Compound; Symmetry; Case; Functional; Remark; Lower end of the stable charge-state range [e]
β-Si3N4; P63/m; interstitial Al; DD-RSH-CAM; "a lower state may be missing; a further charge may be stable; the carriers may be the host's own; a charge may not be stable; this method missed its lab check"; -5
polar orthorhombic ZrO2; -; F at an interstitial site (F_i); r2SCAN with HSE06 band edges; "a lower state may be missing; a further charge may be stable"; -1
Dy2O3; Ia-3, no. 206; W incorporated on the Dy sublattice (W_Dy), lattice site of multiplicity 8 and Wyckoff letter a, bonded to 6 O, bond lengths averaging 2.28 Å; r2SCAN with HSE06 band edges; a charge may not be stable; -1
monoclinic HfO2; P2_1/c, no. 14; Ir incorporated on the Hf sublattice (Ir_Hf); DFT-HSE06; -; -3
4H-SiC; P6_3mc, no. 186; Ta at an interstitial site (Ta_i); DD-RSH-CAM; "a lower state may be missing; this method missed its lab check"; -1
ordered In0.125Al0.875N; Cm, no. 8; As at an interstitial site (As_i), ordered alloy; DD-RSH-CAM; "a lower state may be missing; this method missed its lab check"; -1
Ge; -; Ta at an interstitial site (Ta_i); DD-RSH-CAM; "a lower state may be missing; this method missed its lab check"; 0.00
ordered Sc0.125Al0.875N; Cm, no. 8; Ta incorporated on the Al sublattice (Ta_Al), atomically ordered alloy, substitution at the 2a Wyckoff site, 4 neighbouring N atoms, average site–N distance 1.91 Å; r2SCAN with HSE06 band edges; a charge may not be stable; -2